Simulation summary

According to r²SCAN, NbFeIrAl (F-43m, #216) has a density of states within about 0.4 eV of the Fermi level of 0.491 states/eV per atom, a spin polarisation near the Fermi level of 49.68 % and a largest spin moment on one atom of 1.392 μB.
At the r2SCAN+D3(BJ) level, CaPd4P2 (P4_2/mnm, #136) shows a density of states within about 0.4 eV of the Fermi level of 0.486 states/eV per atom.
At the LAK level, a NaBGeO4(100) slab (I-4, #82) (film thickness 12.1 Å) (remark: doubtful: it includes the strain energy of another functional's geometry) shows a surface energy of 1.51 J/m².
According to HSE, a film with its surfaces parallel to the (10-10) planes of MnNi5 (thickness ≈ 7 Å, indexed as {11-20} in the underlying hexagonal cell) has a work function of 4.04 eV.